Calculated properties

## magnesium silicofluoride (#87)
r2SCAN0 results
calculated bandgap: 11.58 eV

## MnFeBO4 (#62)
r2SCAN meta-GGA results
calculated bandgap: 0.00 eV

## WFeP2 (#194), non-spin-polarized
r2SCAN meta-GGA results
calculated bandgap: 0.00 eV

## CsKCa2F6 (#155)
r2SCAN0 results
calculated bandgap: 10.12 eV

## LaFe2As2 (#139)
r2SCAN meta-GGA results
ρ: 7.03 g/cm3
signed distance to the hull of all other phases (positive above): 57 meV atom⁻¹
cohesive energy (E_coh): 4.52 eV/atom
N(EF): 0.33 per eV per atom

## TlCa2LuO5 (C2/m)
r2SCAN meta-GGA results
volume: 13.8 A^3/atom

## LiCoFeO3 (#12), gap: HSE06, wavelength: 589, thickness: 500
r2SCAN+U with independent particles and HSE06's gap, at long wavelengths results
index of refraction n(λ → ∞) at the independent-particle level: 2.20
independent-particle birefringence Δn in the long-wavelength limit: 0.073

## beryllium polyphosphate (#5)
r2SCAN meta-GGA results
enthalpy of formation: -2.46 eV/atom